Formula & Symmetry & System & Theory & Electronic DOS in a window of about ±0.4 eV centered on the Fermi energy [states/eV per atom] & Isotropic shear modulus μ (Hill approximation) [GPa] & Isotropic Young's modulus in the Voigt–Reuss–Hill (VRH) scheme [GPa] & VRH Poisson's ratio & Longitudinal sound speed in the polycrystalline material [km s⁻¹] & S-wave velocity of the polycrystalline material [km s⁻¹] \\
\hline
Pd4TeS & P-6m2 & 1 + 1 superlattice & r2SCAN meta-GGA & 0.544 & 19.46 & 55.58 & 0.428 & 4.124 & 1.463 \\